r2SCAN gives Zr5Se4 [I4/m] a magnetization M of 0.00 μB/atom. PBEsol gives Ca5PtSi2 [I4/mcm] a magnetization M of 0.00 μB/atom. r2SCAN gives NaAgSiF6 [Pnma] a magnetization M of 0.00 μB/atom. r2SCAN predicts that Sr2YSnN3 [P-4m2] has a magnetization M of 0.00 μB/atom. r2SCAN gives NbMn6Al6Si8 [I4/mmm] a magnetization M of 0.00 μB/atom. r2SCAN+rVV10 predicts that ordered BaTa2Se1.5S2.5 [Pm] has a magnetization M of 0.00 μB/atom. r2SCAN+rVV10 predicts that KTl8YTe6 [I4/m] has a magnetization M of 0.00 μB/atom. r2SCAN+rVV10 gives CoMnSe3 [P1] a magnetization M of 0.20 μB/atom.